[DFT-r2SCAN] Ag₂In₃ [P3̄m1] (remark: elastically unstable): elastic constant C11 = 76.9 GPa, elastic constant C12 = 61.5 GPa, elastic constant C13 = 45.4 GPa, elastic constant C33 = 68.7 GPa, elastic constant C44 = 6.3 GPa, elastic constant C14 = -8.4 GPa
[DFT-r2SCAN] Ca₂MgZn₂ [Immm]: electric field gradient V_zz at Ca = 0.62 ×10²¹ V/m², η_Q(Ca) = 0.48, magnitude of C_Q(Ca) = 0.611 MHz, highest Ca NQR frequency = 0.128 MHz, electric field gradient V_zz at Mg = 1.72 ×10²¹ V/m², η_Q(Mg) = 0.02
[r²SCAN+rVV10 shifted to the HSE06 gap] C₂₉H₂₈O₄ [I4̄]: RI (long-wavelength limit) = 1.69, high-frequency relative permittivity = 2.85, RI at 589 nm = 1.73, double refraction at long wavelengths = 0.022, birefringence at a wavelength of 589 nm = 0.024, Abbe number = 25
[DFT-r2SCAN] Sc₃Sn₇ [Cmmm]: N(E_F) = 0.37 per eV per atom